DFT results

crystal, symmetry, theory, magnetization M [μB per atom]
Ru2GeTe, Pmc21, r2SCAN+rVV10, 0.0